According to DFT (r2SCAN), NiCoTi2 [P4/mmm, no. 123] has a maximum integrated spin magnetization within an atomic sphere of 1.49 μB.

At the r²SCAN+rVV10 level, VPS4 [C2/m, no. 12] shows a maximum integrated spin magnetization within an atomic sphere of 1.64 μB.